Calculated properties

formula & space group & case & theory & remark & E$_{f}$ [eV] \\
\hline
InGaMgO$_{4}$ & R3m & neutral Mg self-interstitial, pure-element reservoirs, 28-atom supercell & PBEsol & - & 2.34 \\
CoV$_{2}$O$_{6}$ & C2/m & neutral missing O atom (site 2 of 3), pure-element reservoirs, 27-atom supercell & PBEsol & - & 3.96 \\
CoSbS & P2$_{1}$3 & neutral antisite S on the Sb sublattice, pure-element reservoirs, 24-atom supercell & MACE-MPA-0 (machine-learned potential) & - & 0.85 \\
CaCN$_{2}$ & R$\bar{3}$m & neutral missing C atom, pure-element reservoirs, 52-atom supercell & PBE & doubtful: it includes the strain energy of another functional's geometry & 2.79 \\